Calculations on chlorine trapped by the nitrogen vacancy in N3 Nb4 (space group I4/mmm, No. 139) (lowest-energy N site, Cl coordinated by 6 Nb and 8 N) with r2SCAN yield a shortest chlorine-niobium distance of 2.46 Å, a shortest chlorine-nitrogen distance of 3.07 Å and a d(Cl–V_N) with the vacancy at the nearest ideal N site of 0.00 Å.